Computed values

We ran ωB97M-V//PBE0-D3(BJ) on the gas-phase reaction Si(NMe2)3(NEt2) → Si(NHEt)(NMe2)3 + C2H4 (remark: not checked against measurements) and found that its ΔH‡_298K for a single step is 283.3 kJ/mol, its one-step activation free energy at 298 K and 1 bar is 286 kJ/mol, its one-step activation free energy at 500 K and 1 bar is 287 kJ/mol and its one-step activation free energy at 700 K and 1 bar is 288 kJ/mol.

When Al(N(CH<sub>3</sub>)<sub>2</sub>)2* → Al(N(CH<sub>3</sub>)<sub>2</sub>)* + N(CH<sub>3</sub>)<sub>2</sub>* on the Al/Rh-terminated RhAl(110) surface is calculated with rev-vdW-DF2 (remark: this method puts whole depositions too far uphill), the reaction energy at infinite separation of the adsorbed species is 0.41 eV.

When reacted BCl3 (split into BCl2 (on O) and Cl (on Si)) on amorphous SiO<sub>2</sub> after drying, with 1.4 free OH/nm² and exposed, strained Si centers (coverage 0.69 per nm²) is calculated with r2SCAN on r2SCAN+rVV10 geometries (remark: one small patch, and a learned potential made the glass; the surface is metastable, as it has a lower form; other products may be lower), the adsorbate-induced VL shift vs. the surface before adsorption is 0.13 eV.

When an In atom (neighbours O at 2.17, 2.24, 2.24, 2.24 and 2.31 Å; nearest metal Ga at 2.96 Å; 1.95 Å from the defect) with the most spin in its sphere at an O vacancy holding one H (charge 0; as H on metal; the missing O was bonded to 4 In; nearest metals In at 1.9 Å, In at 2.0 Å, In at 2.4 Å, In at 3.8 Å and In at 3.8 Å) in amorphous ternary oxide containing indium and gallium in a mole ratio of 3 to 1 is calculated with HSE06 on r2SCAN geometries (remark: not checked against measurements; a learned potential made the glass; it may ionize in a larger cell; this method's Ga and In couplings were 30 to 70% too small in two measured radicals; the isotropic part lacks core polarization; this form is never the stable one in HSE06), the isotropic hyperfine constant A<sub>iso</sub> of ¹¹⁵In is 4467 MHz, the ¹¹⁵In hyperfine interaction along the principal axis of weakest coupling is 4397 MHz, the principal hyperfine parameter A<sub>ii</sub> of ¹¹⁵In (second largest in magnitude) is 4399 MHz and the principal value of A(¹¹⁵In) with the largest magnitude is 4604 MHz.

We ran HSE06 on r2SCAN geometries on an In atom (bonded to 5 O; to 4 O without the defect; 3.33 Å from the defect) at interstitial H (charge -1; as H on metal; nearest metals Zn at 1.7 Å, In at 1.9 Å, In at 3.0 Å, In at 3.3 Å and Ga at 3.4 Å) in In-Ga-Zn oxide (amorphous, 3:1:1 metal atomic ratio) (remark: such values missed their lab check, which had only other elements; a learned potential made the glass; usually not the lowest form at this charge) and found that its nuclear quadrupole interaction constant C_Q(¹¹⁵In) is 274 MHz.

We ran PBEsol ΔSCF on r2SCAN+rVV10 geometries on a surface Ru atom (bonded to H and 9 Ru; level with the adsorbate-free surface's top heavy atom; one of 2 alike) beside the adsorbed product of the step OMe* → H2C=O* + H* (earlier: OMe is adsorbed alone) on bare Ru(0001) (coverage 0.99 per nm²) (remark: the product may have lower forms) and found that its Fermi-referenced Ru 3d5/2 XPS binding energy calibrated to a single measured peak is 279.70 eV and its Ru 3d5/2 core-level shift with respect to the substrate line is -0.30 eV.

We ran r2SCAN-D4//ωB97X-D3(BJ) on the reactant complex of the gas-phase protolysis TiF4 + HCOOH → Ti(HCOO)F3 + HF (singlet) (remark: not checked against measurements) and found that its relative enthalpy ΔH at 298 K (isolated reactants taken as zero) is -63.3 kJ/mol.

When Rh(C<sub>2</sub>H<sub>4</sub>) adsorbed on the Rh (111) facet is calculated with rev-vdW-DF2, the q<sub>ads</sub> (Bader) is 0.10 e, the adsorbate-induced work function change, one adsorbate per 1.01 nm² is -0.58 eV and the ω<sub>max</sub> of the adsorbate (harmonic) is 3113 cm⁻¹.

When a magnesium–vacancy defect pair (Mg<sub>Zn</sub>–Va<sub>O</sub>) in IGZO (space group P2/m, no. 10) (with its cations ordered, on the O site with 3 In + 1 Zn neighbours at a mean 2.12 Å, net spin 0 μB at charge +2 and 1 μB at charge +1) is calculated with DD-r2SCAN (remark: one charge is never the lowest (negative U); the pair isn't bound at some charges; from an extrapolated curve; such barriers missed their lab check, and real ones can be far lower), the classical electron trapping barrier from configuration-coordinate potential energy curves, defect charge +2 before capture is 0.00 eV, the Marcus barrier for conduction-band electron capture by the +2 charge state is 0.00 eV and the hole capture barrier from Marcus theory (initial charge state +1) is 1.17 eV.

We ran ωB97M-V/SMD//B3LYP-D4 on the reaction of water with Si(CH<sub>2</sub>SiH<sub>3</sub>)F<sub>2</sub>–CH<sub>2</sub>SiH<sub>3</sub> (model compound for SiC or SiCO) that cleaves the Si–C linkage in aqueous solution (3 further explicit waters, in pure water, an alternative to the lowest path found, associative path) (remark: this method missed its lab check) and found that its ΔG‡ at 25 °C (maximum rise in G from the reactants or any prior minimum) is 172.9 kJ/mol.

When the gas-phase reaction SiMe2(OMe)2 + NH3 → SiMe(NH2)(OMe)2 + CH4 is calculated with PBE0-D3(BJ), the ΔH_298K for the reaction is -61.7 kJ/mol and the reaction entropy at 298 K and 1 bar is 1 J/(mol K).

When the fluorinated α-Al<sub>2</sub>O<sub>3</sub>(0001) surface with 15.3 bridging F atoms per nm² is calculated with r2SCAN ΔSCF on r2SCAN+rVV10 geometries (remark: its lab check passed, but had no case like this), the O 1s binding energy (interior line, about 3 Å deep, referenced to the vacuum level, calibrated to one measured line) is 538.25 eV.

We ran r2SCAN (VASP) on interstitial O at the intrinsic stacking fault on (111) in Si (space group Fd-3m) (charge 0) (remark: not checked against measurements) and found that its minimum segregation energy over the fault sites (E<sub>seg</sub> < 0 when bound) is -0.020 eV.

When the reaction C2H6* → 2 CH3* on Si-terminated NiSi2(111) is calculated with optB88-vdW//rev-vdW-DF2 (remark: not checked against measurements), the reaction energy at infinite separation of the adsorbed species is -1.00 eV.

We ran r2SCAN+rVV10 on Hf<sub>0.5</sub>Zr<sub>0.5</sub>O<sub>2</sub>:La (Pca2₁, 6.25% cation-site substitution, 1.56% of O sites vacant for charge balance) ((001) film at +3% biaxial strain, one quasi-random Hf15Zr15La2O63 cell, uniform polarization reversal with oxygen crossing the cation planes, through Pbcm) and found that its volume per cation site at the transition state is 34.48 Å^3 and its calculated E<sub>gap</sub> (at the transition state) is 3.54 eV.

We ran B2GP-PLYP-D3(BJ)//ωB97X-D3(BJ) on the gas-phase dissociative electron attachment e⁻ + Si(NMe2)3(NEtMe) → Si(NMe2)2(NEtMe)⁻ + NMe2 (remark: not checked against measurements) and found that its 0 K thermochemical threshold energy is 3.27 eV.